Calculated properties

At the HSE level, a neutral Ti vacancy in TiV2Ru in F-43m (32-atom cell) shows a density of states within about 0.4 eV of the Fermi level of 0.895 states/eV per atom. At the HSE12s level, rhombohedral TiLaO₃ in R3̄c shows a density of states within about 0.4 eV of the Fermi level of 0.369 states/eV per atom. According to GGA-PBEsol, neutral Hᵢ in trigonal GaAgSc in P31m (calculated in a cell of 27 atoms) has a density of states within about 0.4 eV of the Fermi level of 0.477 states/eV per atom. According to BLYP, rhombohedral Zr₃ON in R3c has a density of states within about 0.4 eV of the Fermi level of 0.459 states/eV per atom.